First-principles data

1. MgCl2 (10-14), ligand transfer Cl* + HCOOH → HCOO* + HCl, which hands HCOO to a top Mg atom (originally bonded to 5 Cl), 1.56 nm² cell: r2SCAN+rVV10 O-Mg distance at the transition state (a bond that the reaction forms) 1.99 Å, H-Cl distance at the transition state (a bond that the reaction forms) 1.31 Å, H-O distance at the transition state (a bond that the reaction breaks) 1.84 Å, Cl-Mg distance at the transition state (a bond that the reaction breaks) 2.74 Å, lower bound on the transition state's imaginary frequency 100 cm-1
2. MgF2 (110), ligand transfer F* + Hhfac → hfac* + HF, which hands hfac to a top Mg atom (originally bonded to 5 F), 1.58 nm² cell: r2SCAN+rVV10 (remark: the saddle covers only part of the step) O-Mg distance at the transition state (a bond that the reaction forms) 2.35 Å, H-F distance at the transition state (a bond that the reaction forms) 1.51 Å, H-O distance at the transition state (a bond that the reaction breaks) 1.02 Å, F-Mg distance at the transition state (a bond that the reaction breaks, shorter of two) 1.98 Å, F-Mg distance at the transition state (a bond that the reaction breaks, longer of two) 1.99 Å, lower bound on the transition state's imaginary frequency 35 cm-1